DFT results

When CaNb2Se4 (space group Pbcm) is calculated with HSE, the computed minimum direct band gap is 1.19 eV and the computed band gap with SOC is 1.01 eV.